Compound & Space group & System & Method & Remark & Result \\
\hline
AlGa$_3$La$_2$Rh$_4$ & P-4m2 & Al$_\text{Rh}$[0] defect (site 1 of 3), 30-atom cell, chemical potentials of the pure elements & r2SCAN & - & formation energy E$_f$ 1.3 eV \\
TiNbCSn & P-3m1 & neutral Nb vacancy, 32-atom cell, from the pure elements & LDA & doubtful: it includes the strain energy of another functional's geometry & formation energy E$_f$ 3.3 eV \\
chalcopyrite CdGeP$_2$ & I-42d & Se$_\text{Ge}$ defect, 1 in every 8 substituted & LDA & doubtful: it includes the strain energy of another functional's geometry & substitution energy E$_{sub}$ 2.3 eV \\
epsilon-InSe & P-6m2 & Ag substituting for In (site 1 of 2), 1 in 16 & LDA & doubtful: it includes the strain energy of another functional's geometry & substitution energy E$_{sub}$ 1.7 eV \\
AlAsGa$_2$InP$_3$ & Pm & - & MS2 & - & electron effective mass 0.12 mₑ \\
Ba$_2$GeIn$_4$Sn$_3$ & P-4m2 & V$_\text{In}$[0] defect (site 3 of 3), 30-atom cell, chemical potentials of the pure elements & HSE06 & doubtful: it includes the strain energy of another functional's geometry & formation energy E$_f$ 0.7 eV \\
GdMnSi & P4/nmm & As$_\text{Si}$ defect, 1 in every 8 substituted & HSE06 & doubtful: it includes the strain energy of another functional's geometry & substitution energy E$_{sub}$ -1.0 eV \\
N$_5$Sn$_2$Ti$_3$ & C2/m & - & PBEsol & - & near-Fermi-level density of states (DOS, window half-width ≈ 0.2 eV) 0.429 states/eV per atom \\